DFT results

With r²SCAN, we obtain for Al4As2Se3 (Imm2) a formation enthalpy of -0.8 eV atom⁻¹.
Calculations on NaCrAs (P4/nmm) with r2SCAN+rVV10 yield a formation enthalpy of -0.4 eV atom⁻¹.
Calculations on TaMo2O6 (P42/mnm) with r²SCAN yield a formation enthalpy of -2.4 eV atom⁻¹.
Calculations on Cu2Mn2Mo3O12 (P212121) with r2SCAN+U yield a formation enthalpy of -1.8 eV atom⁻¹.
With r2SCAN+rVV10, we obtain for Sb2O3 (Fd-3m) a formation enthalpy of -1.4 eV atom⁻¹. When it is measured, the formation enthalpy is -166.6 kcal/mol (II, octahedral, 298 K).
Calculations on SmTc2Si2 (I4/mmm) with r²SCAN yield a formation enthalpy of -0.7 eV atom⁻¹.
Calculations on SmAgTe2 (P3m1) with r2SCAN+rVV10 yield a formation enthalpy of -1.1 eV atom⁻¹.
With r2SCAN+U+rVV10, we obtain for V2Si2O8(OH)2·H2O (P21212) a formation enthalpy of -2.1 eV atom⁻¹.
Calculations on Ta2ReAu (P4/nmm) with r²SCAN yield a formation enthalpy of -0.3 eV atom⁻¹.
Calculations on Hf4C3Sb2 (P-3m1) with r2SCAN+rVV10 yield a formation enthalpy of -0.9 eV atom⁻¹.
Calculations on Cd5(SH)2S3Br2 (P21/m) with HSE06+D3 yield a formation enthalpy of -0.7 eV atom⁻¹.
With r²SCAN, we obtain for GaVO4 (C2221) a formation enthalpy of -2.3 eV atom⁻¹.
With r2SCANh, we obtain for Cs8Hf2Zr2Ti11GeO35Te (P1) a formation enthalpy of -3.1 eV atom⁻¹.
Calculations on CaZnWO5 (P21/c) with r²SCAN yield a formation enthalpy of -2.4 eV atom⁻¹.
Calculations on Y2Hf2O7 pyrochlore with PBEsol yield a formation enthalpy of -3.6 eV atom⁻¹.
With r²SCAN, we obtain for CsLa5Ge2Te4 (P-3m1) a formation enthalpy of -1.5 eV atom⁻¹.
Calculations on CaCu5Al7 (Imm2) with r²SCAN yield a formation enthalpy of -0.3 eV atom⁻¹.
With r2SCAN+rVV10, we obtain for Sn9Te10 (P4/mmm) a formation enthalpy of -0.2 eV atom⁻¹.
With r²SCAN, we obtain for NaBaAgSiO4 (P-42c) a formation enthalpy of -2.4 eV atom⁻¹.
Calculations on LaAl(BO3)2 (R-3) with r²SCAN yield a formation enthalpy of -3.1 eV atom⁻¹.
Calculations on Lu15CoTi8O40 (P1) (no spin) with r2SCANh yield a formation enthalpy of -3.5 eV atom⁻¹.
Calculations on LiWIn26P26 (F-43m) with r2SCAN+rVV10 yield a formation enthalpy of -0.2 eV atom⁻¹.
With r²SCAN, we obtain for Sc4Se5 (I4/m) a formation enthalpy of -1.9 eV atom⁻¹.
With r²SCAN, we obtain for SrZn5 (P6/mmm) a formation enthalpy of -0.2 eV atom⁻¹.